Simulation summary

Compound  Space group  System  Theory  Remark  Result
Sc3As2S  Immm  -  GGA-PBEsol  -  incompressibility 97 GPa
AuBiW2O8  P-1  -  GGA-PBEsol  -  calculated band gap 1.89 eV
intermetallic CsSn₄Bi₃  P4/mmm, no. 123  -  PET-MAD-S 1.6 (machine-learned potential)  doubtful: it relaxed to a cell whose proportions differ from the given one's by over 8%  V/N 38.7 Å^3/atom
magnesium yttrium zinc germanide (MgYZnGe₂)  P3m1, no. 156  -  GGA-PBEsol  -  enthalpy of formation -0.43 eV atom⁻¹
intermetallic Ba₂CoGa  R3m, no. 160  +0.5% [11-20] uniaxial strain  r2SCAN+rVV10  -  density of electronic states g(E) within roughly 0.2 eV on either side of the Fermi level 1.183 states/eV per atom; strain energy 0.026 meV per atom; tension-positive uniaxial stress 0.055 GPa
intermetallic Ta₂CrIr  P4/mmm, no. 123  -  r2SCAN-L  -  V/N 15.5 Å^3/atom
intermetallic MoRuNiAl  F-43m, no. 216  in the TiRuNiAl lattice  rMS-RPBEl  -  magnetic moment 0.29 Bohr magnetons per atom
cesium rubidium cadmium phosphide (Cs₂Rb₂CdP₂)  R-3m, no. 166  -  PET-MAD-S 1.6 (machine-learned potential)  -  V/N 43.3 Å^3/atom